DFT results

r2SCAN gives Ta2Ge3 (I4/mmm) a magnetization M of 0.00 Bohr magnetons per atom.

r2SCAN gives Ta2VC3 (P-3m1) a magnetization M of 0.00 Bohr magnetons per atom.

r2SCAN predicts that Co5Pt6Si (P-3m1) (remark: the magnetic order is undecided) has a magnetization M of 0.96 Bohr magnetons per atom.

r²SCAN+rVV10 predicts that Li2Sb(AsF6)F6 (R-3) has a magnetization M of 0.00 Bohr magnetons per atom.